At the LAK level, CaIn (#139) (at the r2SCAN equilibrium geometry) shows a product ρλ of resistivity and mean free path (constant mean free path, along a) of 38.2 ×10⁻¹⁶ Ω m², a product ρλ of resistivity and mean free path (constant mean free path, along c) of 10.9 ×10⁻¹⁶ Ω m² and a product ρλ of resistivity and mean free path (constant mean free path, from the conductivity's mean over directions) of 20.9 ×10⁻¹⁶ Ω m².

According to ωB97M-V//r²SCAN+rVV10, H2 adsorbed on amorphous SiO2 with 4.1 OH per nm², carrying the product of O-H* + Mo(PhEt)2 → O-Mo(PhEt)(PhEt·H)* (1.45 nm² cell) (remark: not checked against measurements; one patch of a glass that a learned potential made; the precursor's own reaction is doubtful; the slab has a lower form) has a molecular adsorption energy (negative if bound) of -0.09 eV.

At the transition-state theory with Eckart tunneling on PBE0-D3(BJ)//ωB97X-D3(BJ) level, the gas-phase reaction Ru(chd)(CO)2 + cyclo[NHSiH2NHSiH2] → RuH(cyclo[NSiH2NHSiH2])(chd)(CO)2 (second reactant: a molecular model of a silazane ring of two Si; surface modeled: silicon nitride; chd: 1,3-cyclohexadiene) (remark: not checked against measurements; the pair has a much lower bound form, so the molecule may stay on the site instead; a structure keeps a stray imaginary mode) shows a log10 of the rate constant in cm³ molecule⁻¹ s⁻¹ (100 °C, high-pressure limit) of -24.5, a log10 of the rate constant in cm³ molecule⁻¹ s⁻¹ (200 °C, high-pressure limit) of -22.7, a log10 of the rate constant in cm³ molecule⁻¹ s⁻¹ (300 °C, high-pressure limit) of -21.4 and a log10 of the rate constant in cm³ molecule⁻¹ s⁻¹ (400 °C, high-pressure limit) of -20.5.

According to HSE06 ΔSCF on r²SCAN+rVV10 geometries, a surface Hf atom (bonded to 6 O, and to 2 F of the adsorbate; 2.0 Å below the adsorbate-free surface's top heavy atom) beside the adsorbed product of the step O-MoF5* + H2O → O-MoF4(OH)* + HF (earlier: MoF6 binds at O-H and loses F as HF) on hydroxylated (-111) surface of monoclinic HfO2 with 2.3 terminal and 2.3 bridging OH groups per nm² (coverage 0.76 × 10¹⁴ cm⁻²) (remark: its lab check passed, but had no case like this; its calibration, in a metal, may not carry over; the product may have lower forms; less sure for a transition metal in a compound) has a core-level Hf 4f7/2 binding energy (from the vacuum level of the adsorbate-free surface, calibrated to one measured line) of 21.71 eV.